{"compound": "hexagonal MnN3Sr3 (0001)", "space_group": "P63/m", "system": "thickness t = 7.8 Å", "method": "HSE06", "remark": "doubtful", "conduction band minimum below the vacuum level [eV]": 2.6}
{"compound": "monoclinic SbTa5", "space_group": "P2/m", "method": "r2SCAN", "electronic density of states near the Fermi level (within about 0.4 eV) [states/eV per atom]": 0.633}
{"compound": "orthorhombic Cu3Nb2NiTi2", "space_group": "Pmm2", "method": "PBEsol", "remark": "doubtful: the cell and its end members may not have kept one structure", "E_mix (ref. Ti4NiCu3 and Nb4NiCu3, both Pmm2) [meV atom⁻¹]": -11.39}
{"compound": "YCu3O4", "space_group": "Pm-3n", "system": "neutral Y vacancy, 32-atom cell", "method": "LDA", "electronic density of states near the Fermi level (within about 0.4 eV) [states/eV per atom]": 0.443}